According to r2SCAN, KCaF₃ in No. 62 has a C11 of 87.1 GPa, a C12 of 29.6 GPa, a C13 of 46.0 GPa, a C22 of 93.4 GPa, a C23 of 33.3 GPa and a C33 of 77.5 GPa.